Formula, Space group, Method, Result
Hf2Ir5Sn, Pbam, r2SCAN, spectral reflectance R(λ) at 450 nm 54 %; spectral reflectance R(λ) at 550 nm 53 %; spectral reflectance R(λ) at 633 nm 52 %; spectral reflectance R(λ) at 650 nm 52 %
Pb₂Y, Cmcm, r2SCAN, rigidity modulus 31.0 GPa; Young's modulus (Y) 78.7 GPa; Poisson's ratio (μ) 0.27; mass density 9.77 g/cm³; incompressibility K 55.7 GPa; universal elastic anisotropy index 0.50